Computed values

ScAl$_3$C$_3$ [P6$_3$/mmc] by DFT (r2SCAN) (remark: without LO-TO splitting) → highest Γ-point phonon frequency 836 1/cm